DFT results

An interstitial silver atom in monoclinic HfO$_2$ (charge 0, spin 1/2, about C1 symmetry, nucleus: Hf with 7 O at 2.09 to 2.32 Å and 1 Ag at 2.57 Å, 2.57 Å from the atom with the most spin) was studied in DD-PBE0 on HSE06 geometries (remark: this charge is never the stable one), where its ∫(ρ↑ − ρ↓) dV over the atom's Voronoi cell equals 0.136 electrons.
Within r²SCAN+rVV10, the band of the antisymmetric Hf-N stretch of N bonded to two C and Hf (mixed with the rock of CH3 bonded to N; symmetric N-C stretch of CH3 bonded to N; one mode per cell) at the reacting site after the step La-O-H* + Hf(NMe2)4 → La-O-Hf(NMe2)3* + HNMe2 (earlier: LaCp3 binds at O-H and loses Cp as CpH, then H2O replaces the grafted group's Cp with OH, releasing CpH (twice)) on alpha-cristobalite SiO$_2$ (101) surface carrying 4.9 × 10¹⁴ single silanols/cm² (slab model with a cell area of 1.6 nm²) (remark: other bonds also changed, which the equation doesn't show; the product may have lower forms) is found to have an average bond length for the stretching mode of 2.034 Å, a Cartesian IFC between the bonded atoms in the bond direction of 18.7 eV/Å² and a participation of the named motion in the band of 47 %.
The etch step (*Si)(*SiH)2Si• + C2F6(g) → (*Si)(*SiH)2SiF + CF3(CF2)(g) (the dangling bond taking F from C2F6) on H-covered Si(110) with one adatom bound to each topmost Si (lateral cell size: 1.25 nm²) was studied in HSE06-D3(BJ)//r²SCAN+rVV10 (remark: this method missed its lab check on barriers; semilocal DFT tends to lower or remove radicals' barriers), where its energy barrier from the adsorbed reactants to the transition state equals 1.36 eV, its E$_{TS}$ (relative to separated reactants) equals 1.21 eV, its E(TS) − E(adsorbed products) equals 1.76 eV and its effective activation energy E$_a$,eff (largest rise from any state to any subsequent state, desorption included) equals 1.36 eV.
The etch step (*C)3Si• + HF(g) → (*C)3SiF + H(g) (the dangling bond taking F from HF) on 4H-SiC(0001) with a monolayer of H (one on each outermost Si atom) (lateral cell size: 0.98 nm²) was studied in r²SCAN+rVV10 (remark: on the hexagonally stacked one of this polytype's two terraces), where its zero-point energy correction to the barrier relative to the adsorbed reactant equals -0.13 eV, its ZPE correction to the transition-state energy relative to the separated reactants equals -0.10 eV, its zero-point energy term in the adsorption energy of the pre-reaction complex equals 0.03 eV and its ZPE contribution to the overall reaction energy (reactants and products both separated) equals -0.16 eV.
An In atom (bonded to 6 O; 3.92 Å from the defect) at an O vacancy holding one H (charge +1; as H on metal; the missing O was bonded to 2 In and 2 Zn; nearest metals Zn at 1.9 Å, In at 2.2 Å, In at 2.3 Å, Zn at 2.7 Å and In at 3.8 Å) in amorphous In-Zn-O with In:Zn = 5:1 was studied in r2SCAN (remark: such values missed their lab check, which had only other elements; a learned potential made the glass), where its ¹¹⁵In C_Q equals 160 MHz and its quadrupolar asymmetry parameter η$_Q$ equals 0.82.